First-principles data

compound, case, functional, remark, result
α-cristobalite SiO2(101) with 4.9 single Si-OH groups per nm², "etch step (*O)2(*S)SiF + HF(g) + NH3(g) → (*O)(*S)SiF2 + *OH + NH3(g) (HF breaking the Si-O back bond, with NH3 as the proton's relay; S in place of one of the site's O neighbours), in-plane supercell area: 1.63 nm2", rev-vdW-DF2//r2SCAN+rVV10, not checked against measurements; a proton is already shared or passed in the adsorbed state, total binding energy of the two co-adsorbed molecules before reaction (negative if bound) -1.66 eV
(0001) face of beta-Si3N4 carrying 6.0 NH2 and 6.0 NH groups per square nanometer, "etch step (*N)2(*NH)Si(OH) + HF(g) + H2O(g) → (*N)2SiF(OH)···*NH2 + H2O(g) (HF adding across the Si-N back bond (to *NH), with H2O as the proton's relay), lateral cell size: 1.50 nm²", r2SCAN+rVV10, not checked against measurements; a proton is already shared or passed in the adsorbed state, total binding energy of the two coadsorbed reactants relative to the free molecules and surface (negative if bound) -1.41 eV
"slab of Ge(100)-(2×1) with one OH and one H bonded to every dimer, OH lining one side of the row and H the other", "etch step (*Ge)2(*GeH)Ge(OH) + HF(g) + HF(g) → (*Ge)2(*GeH)GeF + HF(g) + H2O(g) (HF replacing OH, with a second HF as the proton's relay), at the Ge initially bonded to O at 1.80 Å and to Ge at 2.44, 2.45 and 2.52 Å, breaking its 1.80 Å bond, 1.28 nm² cell", HSE06-D3(BJ)//r2SCAN+rVV10 with a CCSD(T) cluster correction, not checked against measurements, total binding energy of the two coadsorbed reactants relative to the free molecules and surface (negative if bound) -1.45 eV; ΔE (separated reactants → separated products) -0.20 eV; relative energy of the adsorbed product state (separated reactants = 0) -1.07 eV; ΔE_des for removal of both gas-phase products 0.87 eV
"Si(100)-(2×1) slab fully H-capped at the dimers, one H per dimer atom", "etch step (*Si)Si(OH)3 + H2O(g) + H2O(g) → *SiH + H2O(g) + Si(OH)4(g) (H2O breaking the last Si-Si back bond, with a second H2O as the proton's relay; once the site has reacted with 2 H2O), in-plane supercell area: 1.18 nm2", ωB97M-V//r2SCAN+rVV10, not checked against measurements, "total binding energy of the two co-adsorbed molecules before reaction (negative if bound) -0.95 eV; ΔE_rxn (separated reactants → separated products) -1.09 eV; reaction energy with products still adsorbed, relative to the separated reactants -1.88 eV; energy to desorb both gaseous products 0.78 eV"